SiO2/Si(111) interface with a nearby oxygen vacancy, a-SiO2 side, 3.8 Å from interface 2, site with 2 Si nearest neighbors by DFT (r2SCAN) (remark: one site in one model; one charge is only metastable; the same calculation in HSE06 missed its lab check) → +2/+1 CTL with respect to the VBM of Si -0.12 eV, +2/0 CTL with respect to the VBM of Si -1.00 eV, +1/0 CTL with respect to the VBM of Si -1.88 eV
interstitial H near the interface of Si4O5N2 on Si(001), 0.1 Å into the Si from interface 1, bonded to 1 N at charge +1, bonded to 1 Si at charge -1 by TASK (remark: one site in one model; the same calculation in HSE06 missed its lab check) → +1/-1 CTL with respect to the VBM of Si 0.66 eV
near-interface V_O in a HfO2/SiO2/Si(001) heterostructure, Si-coordinated site (CN = 2) in a-SiO2, d = 0.1 Å from interface 1, upper Si(001) face in contact with SiO2 by hybrid DFT (HSE06) (remark: one site in one model; one charge is only metastable; this method missed its lab check) → 0/-1 CTL with respect to the VBM of Si 3.13 eV, (0/-1) charge transition level below the CBM of Si -2.00 eV, 0/-1 trap level above the valence band edge of amorphous SiO2 7.08 eV, depth of the (0/-1) defect level below the conduction band edge of amorphous SiO2 0.40 eV, 0/-1 trap level above the valence band edge of amorphous HfO2 6.32 eV, depth of the (0/-1) defect level below the conduction band edge of amorphous HfO2 -0.77 eV
H interstitial close to the Si(001)/Si3N4 interface, on the a-Si3N4 side, 1.3 Å from interface 2, bonds: 1 N at charge +1, 1 Si at charge -1 by DFT (r2SCAN) (remark: one site in one model; one charge is only metastable; its depth differs with its charge; the same calculation in HSE06 missed its lab check) → +1/-1 CTL with respect to the VBM of Si 1.07 eV
Si dangling bond (backed by two Si and one O) with P in place of the Si near the interface of HfO2 on Si(001), 0.5 Å below the upper HfO2/Si(001) interface (interface 1), in the Si by HISS (remark: one site in one model; one charge is only metastable; the same calculation in HSE06 missed its lab check) → 0/-1 CTL with respect to the VBM of Si 1.47 eV
Si2N2O/Si(001) interface with a nearby oxygen vacancy, a-Si2N2O side, 2.8 Å from interface 2, site with 2 Si nearest neighbors by HISS (remark: one site in one model; the same calculation in HSE06 missed its lab check) → +2/0 CTL with respect to the VBM of Si 0.48 eV
near-interface Si dangling bond backed by three Si, Al2O3 on Si(001), 0.9 Å below the upper Al2O3/Si(001) interface (interface 1), in the Si by hybrid DFT (HSE06) (remark: one site in one model; this method failed its lab check) → +1/0 CTL with respect to the VBM of Si 0.05 eV, (+1/0) charge transition level below the CBM of Si 1.08 eV, +1/0 trap level above the valence band edge of amorphous Al2O3 2.24 eV, depth of the (+1/0) defect level below the conduction band edge of amorphous Al2O3 3.20 eV, 0/-1 CTL with respect to the VBM of Si 0.59 eV, (0/-1) charge transition level below the CBM of Si 0.54 eV
near-interface V_O in a Hf0.5Zr0.5O2/SiO2/Si(001) heterostructure, 0.1 Å into the amorphous SiO2 from interface 3, the second interface of SiO2 with Hf0.5Zr0.5O2, at a site bonded to 2 Hf + 1 Zr by HISS (remark: one site in one model; the same calculation in HSE06 missed its lab check) → +1/0 CTL with respect to the VBM of Si 0.54 eV
interstitial hydrogen near the interfaces of a ZrO2/SiO2 bilayer dielectric on Si(001), 6.5 Å into the Si from interface 1, the upper (001) face of Si against SiO2, bonded to 2 Si at charge +1, bonded to 1 Si at charge -1 by DFT (r2SCAN) (remark: one site in one model; its depth differs with its charge; the same calculation in HSE06 missed its lab check) → +1/-1 CTL with respect to the VBM of Si 0.56 eV
a Ge vacancy near the interface of pseudomorphic Si0.75Ge0.25 on Si(001), 2.1 Å into the Si0.75Ge0.25 from interface 1, at a site bonded to 4 Si by hybrid DFT (HSE06) (remark: one site in one model; a nearby site is lower; a lower state of another sort isn't counted; this method missed its lab check) → -1/-2 CTL with respect to the VBM of Si 0.78 eV, (-1/-2) charge transition level below the CBM of Si 0.35 eV